Computed values

formula  symmetry  case  method  remark  result
Hg₃As₂Cl₂  P-1, triclinic  neutral V_Cl, 35-atom cell, μi = μi(pure element)  r2SCAN+D4  doubtful: it includes the strain energy of another functional's geometry  defect formation energy 2.74 eV
Mo₂CrMn₃  R-3m, rhombohedral  -  HSE  -  average DOS within approximately ±0.4 eV of the Fermi level 0.804 states/eV per atom
CuAl2-type Fe₂B  -  Au_Fe, on 1 of 16 sublattice sites  MACE-MPA-0 (machine-learned potential)  -  ΔE_sub 2.16 eV
Pd4Cu5  I4/mmm  -  SOGGA  -  average volume per atom 12.8 A^3/atom